First-principles data

We ran LAK on r2SCAN geometries on an O atom (neighbours Ga at 1.93 Å (which has 3 O), Zn at 2.02 Å (4 O), Zn at 2.02 Å (4 O), Zn at 2.04 Å (4 O); 2.87 Å from the defect) at an O vacancy holding one H (charge 0; as H on metal; the missing O was bonded to 2 Ga and 1 Zn; nearest metals Zn at 1.7 Å, Ga at 2.1 Å, Ga at 2.1 Å, Ga at 3.4 Å and Zn at 3.4 Å) in amorphous Ga-Zn oxide (Ga:Zn = 1:2) (remark: a learned potential made the glass; it may ionize in a larger cell; this form is never the stable one in HSE06) and found that its net s spin on the atom (in its PAW sphere) is 0.009 electrons and its net p spin on the atom (in its PAW sphere) is 0.059 electrons. When an In atom (neighbours O at 2.09, 2.14, 2.15, 2.17 and 2.17 Å; nearest metal Zn at 3.09 Å; 6.31 Å from the defect) at an O vacancy holding one H (charge 0; as H on metal; the missing O was bonded to 1 In and 2 Ga; nearest metals Ga at 1.8 Å, Ga at 2.0 Å, In at 2.5 Å, In at 2.6 Å and Ga at 3.5 Å) in a-In–Ga–Zn–O with cation ratio In:Ga:Zn = 2:3:1 is calculated with LAK on r2SCAN geometries (remark: a learned potential made the glass; it may ionize in a larger cell; this form is never the stable one in HSE06), the net s spin on the atom (in its PAW sphere) is 0.006 electrons, the net p spin on the atom (in its PAW sphere) is 0.001 electrons and the net d spin on the atom (in its PAW sphere) is 0.000 electrons. We ran r2SCAN on an In atom (neighbours O at 2.10, 2.12, 2.15 and 2.34 Å; H at 1.83 Å; nearest metal Ga at 3.02 Å; 1.83 Å from the defect) at an O vacancy with one H 2.4 Å away (charge 0; as H on metal; the missing O was bonded to 2 In and 1 Ga; the metals nearest to the vacant site are Ga at 1.7 Å, In at 2.0 Å, In at 2.6 Å, In at 3.1 Å and Ga at 3.5 Å) in amorphous In-Ga oxide (In:Ga = 1:2) (remark: a learned potential made the glass; this form is never the stable one in HSE06) and found that its net s spin on the atom (in its PAW sphere) is 0.002 electrons, its net p spin on the atom (in its PAW sphere) is 0.004 electrons and its net d spin on the atom (in its PAW sphere) is 0.004 electrons. When an H atom (neighbours Zn at 1.58 Å (which has 3 O), In at 2.00 Å (4 O); nearest O at 2.45 and 2.76 Å) at an O vacancy holding one H (charge 0; as H on metal; the missing O was bonded to 2 In and 2 Zn; nearest metals In at 1.7 Å, In at 2.1 Å, Zn at 2.5 Å, Zn at 2.7 Å and Zn at 2.9 Å) in a-In–Ga–Zn–O with cation ratio In:Ga:Zn = 5:1:6 is calculated with HSE06 on r2SCAN geometries (remark: a learned potential made the glass; it may ionize in a larger cell; this form is never the stable one in HSE06), the net s spin on the atom (in its PAW sphere) is 0.017 electrons. We ran HSE06 on r2SCAN geometries on an H atom (neighbours Zn at 1.58 Å (which has 2 O), Zn at 1.88 Å (4 O); nearest O at 2.47 and 2.62 Å) at an O vacancy with one H 2.3 Å away (charge 0; as H on metal; the missing O was bonded to 1 Ga and 2 Zn; the metals nearest to the vacant site are Ga at 1.6 Å, Zn at 2.0 Å, Zn at 2.7 Å, Ga at 3.0 Å and Ga at 3.7 Å) in low-density a-InGaZnO4 (ρ = 5.53 g/cm³) (remark: a learned potential made the glass; the structure isn't a minimum in HSE06; it may ionize in a larger cell; this form is never the stable one in HSE06) and found that its net s spin on the atom (in its PAW sphere) is 0.052 electrons.